When Mg2Zn3S2Te3 (space group R3m) is calculated with SevenNet-l3i5 (machine-learned potential), the energy of formation is -0.74 eV per atom.

We ran DFT (r2SCAN) on trigonal Cd3 Hg3 Se1 Te5 (space group P3m1, trigonal) and found that its energy of formation is -0.37 eV per atom.